{"compound": "wurtzite AlN", "space_group": "P63mc", "system": "Si on N's site, charge +2, spin 3/2, about C3v symmetry, nucleus: N with 4 Al at 1.84 to 1.91 Å, 3.17 Å from the atom with the most spin, mean of 6 alike", "method": "DD-PBE0 on HSE06 geometries", "a_iso(¹⁴N) [MHz]": 3.16, "b(¹⁴N) in A∥ = a + 2b [MHz]": 1.24, "CQ(¹⁴N) [MHz]": 0.22, "Voronoi spin population of the atom [electrons]": 0.066}
{"compound": "β-N4Si3", "system": "C–H defect pair (C_N–H_i), charge -1, spin 1/2, on the N site with 3 Si at a mean 1.74 Å, about Cs symmetry, nucleus: N with 3 Si at 1.71 to 1.74 Å, 1.74 Å from the atom with the most spin, mean of 2 alike, the higher in isotropic coupling's size of 2 such", "method": "HSE06 hybrid DFT", "remark": "this charge is never the stable one", "a_iso(¹⁴N) [MHz]": 43.4, "b(¹⁴N) in A∥ = a + 2b [MHz]": 1.55, "CQ(¹⁴N) [MHz]": -2.11, "quadrupolar asymmetry parameter ηQ": 0.14, "Voronoi spin population of the atom [electrons]": 0.066, "atomic s spin population ρs (PAW sphere) [electrons]": 0.013}
{"compound": "alpha-GaN", "system": "N vacancy (V_N), charge 0, spin 1/2, about Cs symmetry, nucleus: N with 4 Ga at 1.94 to 1.95 Å, 1.95 Å from the atom with the most spin", "method": "PBEsol on HSE06 geometries", "a_iso(¹⁴N) [MHz]": 28.7, "b(¹⁴N) in A∥ = a + 2b [MHz]": 2.51, "CQ(¹⁴N) [MHz]": 0.24, "Voronoi spin population of the atom [electrons]": 0.061}
{"compound": "BN", "space_group": "No. 216", "system": "B vacancy (V_B), charge -1, spin 1, about Cs symmetry, nucleus: N with 4 B at 1.56 to 1.58 Å, 2.44 Å from the atom with the most spin, mean of 2 alike", "method": "DD-PBE0 on HSE06 geometries", "a_iso(¹⁴N) [MHz]": 3.44, "b(¹⁴N) in A∥ = a + 2b [MHz]": 1.19, "CQ(¹⁴N) [MHz]": 0.12, "Voronoi spin population of the atom [electrons]": 0.036}
{"compound": "sinoite (N2OSi2)", "system": "H interstitial defect (H_i), charge 0, spin 1/2, about Cs symmetry, nucleus: N with 3 Si at 1.72 to 1.73 Å, 2.55 Å from the atom with the most spin, mean of 2 alike", "method": "PBEsol on HSE06 geometries", "remark": "this charge is never the stable one", "a_iso(¹⁴N) [MHz]": 5.73, "b(¹⁴N) in A∥ = a + 2b [MHz]": 2.04, "CQ(¹⁴N) [MHz]": -2.05, "Voronoi spin population of the atom [electrons]": 0.035}